Computed values

formula & system & functional & remark & formation plus migration energy for long-range diffusion, from the lowest-energy site, charge state +1 [eV] \\
\hline
hydrogen interstitial in melt-quenched amorphous InGaZnO$_{4}$ (3 K/ps) & 168-atom sample no. 1, Fermi level at the conduction band minimum, against ½H2 & HISS & a learned potential made the glass; the activation energy is too high, to judge by measurements; corrected for the glass's own relaxation & 0.74 \\